crystal	case	theory	shortest distance from the molecule's O to the surface's W [Å]	height of the precursor's Mo above the undisturbed layer's top heavy atom [Å]	net Bader charge of the adsorbed molecule [e]
W(110) (clean surface)	Mo(CO)6 adsorbed on a full inhibitor layer of hexafluoroacetylacetone (enol) (bound by Hhfac → C5HO2F6* + ½ H2; 2.0 per nm²), 1.48 nm² cell	r2SCAN+rVV10	2.31	1.1	-0.02